Simulation summary

harmonic transition-state theory on rev-vdW-DF2 predicts that the reaction Rh(C2H4)2(Cp)* + H* → Rh(C2H4)2* + CpH* on Rh(211) (remark: this method missed its lab check on barriers; a pose with a barely broken bond is lower; only an estimate, as no saddle converged) has a log10 of the backward rate constant in s⁻¹ (300 °C, per site at unit coverages) of -4.7. harmonic transition-state theory on RPBE//rev-vdW-DF2 predicts that the reaction Ru(dmbd)(CO)3* → Ru(dmbd)(CO)2* + CO* on Ru(0001) (dmbd: 2,3-dimethylbutadiene) has a log10 of the backward rate constant in s⁻¹ (300 °C, per site at unit coverages) of 3.6 and a log10 of the reaction probability per collision from the gas (300 °C) of -0.1. harmonic transition-state theory on optB88-vdW//rev-vdW-DF2 gives the formation of Mo(NH)Cl$_3$* and H* from Mo(NH$_2$)Cl$_3$* on the Mo/N-terminated β-Mo$_2$N(001) slab (remark: the same calculation in rev-vdW-DF2 missed its lab check on barriers; the program warned about an electronic state) a log10 of the backward rate constant in s⁻¹ (300 °C, per site at unit coverages) of 2.0. harmonic transition-state theory on r2SCAN+rVV10//rev-vdW-DF2 predicts that the reaction Al(C2H5)3Cl* + Ti(CH3)Cl2* → Al(C2H5)2Cl* + Ti(C2H5)(CH3)Cl2* on Al-terminated γ-TiAl(110) (remark: the same calculation in rev-vdW-DF2 missed its lab check on barriers; the slab's lower magnetic state isn't used) has a log10 of the backward rate constant in s⁻¹ (300 °C, per site at unit coverages) of 2.0. harmonic transition-state theory on r2SCAN+rVV10//rev-vdW-DF2 gives scission of surface-bound CH$_3$C into surface-bound CH$_3$ and a carbon adatom on the Al termination of Al$_3$Ti(110) (remark: the same calculation in rev-vdW-DF2 missed its lab check on barriers; a lower minimum than the products' lies just after the saddle) a log10 of the backward rate constant in s⁻¹ (300 °C, per site at unit coverages) of 2.3. harmonic transition-state theory on RPBE//rev-vdW-DF2 predicts that scission of SiH$_2$Cl$_2$* into SiHCl$_2$* and H* on the (011) face of IrSi terminated by Si (axes b < a < c) has a log10 of the backward rate constant in s⁻¹ (300 °C, per site at unit coverages) of 0.0 and a log10 of the reaction probability per collision from the gas (300 °C) of -7.2. harmonic transition-state theory on r2SCAN+rVV10//rev-vdW-DF2 predicts that CH$_3$C(C)CH(ads) → CH$_3$CCH(ads) + C(ads) on mixed-terminated (Al/Sc) Al$_3$Sc(111) (remark: the same calculation in rev-vdW-DF2 missed its lab check on barriers; an adsorbed atom has sunk below the surface) has a log10 of the backward rate constant in s⁻¹ (300 °C, per site at unit coverages) of -0.1. harmonic transition-state theory on RPBE//rev-vdW-DF2 gives AlH(CH$_3$)Cl* dissociation to Al(CH$_3$)Cl* + H* on the IrAl(110) surface exposing both Al and Ir (remark: no saddle was found on the path) a log10 of the backward rate constant in s⁻¹ (300 °C, per site at unit coverages) of 11.7 and a log10 of the reaction probability per collision from the gas (300 °C) of 0.0. harmonic transition-state theory on rev-vdW-DF2 gives the dissociation of adsorbed Al(CH$_3$CH(CH$_2$)CH$_3$)Br into adsorbed AlBr and CH$_3$CH(CH$_2$)CH$_3$ on Al-terminated Al$_3$Ta(110) (remark: this method missed its lab check on barriers; the surface itself rearranges) a log10 of the backward rate constant in s⁻¹ (300 °C, per site at unit coverages) of 8.4. harmonic transition-state theory on rev-vdW-DF2 gives the decomposition of surface-bound SiHI$_2$ to surface-bound SiHI and iodine adatom on Cu(111) (remark: this method missed its lab check on barriers; no saddle, as the path falls straight to the products; a reactant or product has no intact minimum) a log10 of the backward rate constant in s⁻¹ (300 °C, per site at unit coverages) of 11.4. harmonic transition-state theory on RPBE//rev-vdW-DF2 gives (C5H5)Al(CH$_3$CH(CH$_2$)CH$_3$)(a) → Al(CH$_3$CH(CH$_2$)CH$_3$)(a) + C5H5(a) over Al/Co-terminated CoAl(110) a log10 of the backward rate constant in s⁻¹ (300 °C, per site at unit coverages) of 9.5. harmonic transition-state theory on RPBE//rev-vdW-DF2 gives H loss from cyclo[CH(CH$_2$CH$_3$)CH$_2$CH$_2$CH$_2$CH$_2$CH$_2$]* to the surface, giving cyclo[C(CH$_2$CH$_3$)CH$_2$CH$_2$CH$_2$CH$_2$CH$_2$]* + H*, on Mo(110) a log10 of the backward rate constant in s⁻¹ (300 °C, per site at unit coverages) of 3.3 and a log10 of the reaction probability per collision from the gas (300 °C) of -19.9. harmonic transition-state theory on optB88-vdW//rev-vdW-DF2 gives Ta(NH$_3$)F$_5$* → Ta(NH$_2$)F$_5$* + H* on the N-terminated ε-TaN(10-11) surface (remark: the same calculation in rev-vdW-DF2 missed its lab check on barriers; a bond is so stretched that an adsorbate may be little more than its pieces; the barrier may be far too high, as the path may not begin at the reactant's lowest pose) a log10 of the backward rate constant in s⁻¹ (300 °C, per site at unit coverages) of -4.5. harmonic transition-state theory on RPBE//rev-vdW-DF2 gives the reaction Ni(tmeda)(CH3)Cl* → Ni(tmeda)Cl* + CH3* on Al/Ni-terminated NiAl(110) (tmeda: tetramethylethylenediamine) (remark: the saddle has no imaginary mode on a rigid slab) a log10 of the backward rate constant in s⁻¹ (300 °C, per site at unit coverages) of 9.1. harmonic transition-state theory on r2SCAN+rVV10//rev-vdW-DF2 predicts that SiIN(CH$_3$)$_2$* → N(CH$_3$)$_2$* + SiI* on Si-terminated NbSi$_2$(10-12) (remark: the same calculation in rev-vdW-DF2 missed its lab check on barriers; a pose with a barely broken bond is lower) has a log10 of the backward rate constant in s⁻¹ (300 °C, per site at unit coverages) of 6.5. harmonic transition-state theory on rev-vdW-DF2 predicts that the reaction H2* + Cl* → HCl* + H* on Al-terminated θ-CuAl2(001) precovered with 9.6 Cl per nm² (A = 1.46 nm²) (remark: this method missed its lab check on clean surfaces' barriers; the surface itself rearranges; the layer has a lower arrangement that the search missed; the barrier may be too high, as the path starts above the reactants' lowest state; may include a further rebuilding of the surface) has a log10 of the backward rate constant in s⁻¹ (300 °C, per site at unit coverages) of 4.1.